DFT results

Compound, System, Method, Remark, Result
α-Al2O3(0001) following HF adsorption on the bare surface to θ = 5.1 nm⁻², surface unit cell of 1.37 nm², RPBE//r2SCAN+rVV10, "a rebuilt layer, which a real surface needn't reach", shift of the vacuum level from the unmodified surface (against the potential deep in the slab) 1.79 eV
"amino-functionalized (001) facet of monoclinic-phase HfO2, carrying 3.8 NH2 bridges and 3.8 OH bridges per nm²", surface Hf atom (bonded to 5 O and N; 1.3 Å below the surface's top heavy atom; one of 4 alike), HSE06 ΔSCF on r2SCAN+rVV10 geometries, "its lab check passed, but had no case like this; the surface is metastable, as it has a lower form; its calibration, in a metal, may not carry over; less sure for a transition metal in a compound", "core-level Hf 4f7/2 binding energy (from the vacuum level, calibrated to one measured line) 20.57 eV"
solid Mo(C9H15N2Si)2O2 (C9H15N2Si has SMILES Cc1cccc([N-][Si](C)(C)C)n1), "crystalline molecular solid, P21/c symmetry, primitive-cell Z = 4", r2SCAN+rVV10//rev-vdW-DF2, the same calculation in rev-vdW-DF2 missed its lab check on differences between like compounds, static sublimation energy (no vibrations) 168.4 kJ/mol; sublimation enthalpy at 298 K (estimated as the static energy minus 2RT) 163.4 kJ/mol
a single Rh adatom on two layers of pseudomorphic Ru on Rh(111), -, transition-state theory on PBEsol, not checked against measurements; the added element's arrangement is assumed, rate per path of hopping in the easiest direction (25 °C) 96000 s⁻¹; rate per path of hopping in the easiest direction (100 °C) 3.1e+06 s⁻¹; rate per path of hopping in the easiest direction (250 °C) 1.7e+08 s⁻¹; rate per path of hopping in the easiest direction (400 °C) 1.5e+09 s⁻¹